According to r2SCAN+rVV10, a rutile TiO2/SnO2 (100) superlattice (7 and 1 cation planes in turn, stress-free) (remark: not checked against measurements; the rutile cell can't hold a distortion that may lower it) has a total energy referenced to 0.875 rutile-phase TiO2 plus 0.125 rutile-phase SnO2 of 29.0 meV per formula unit.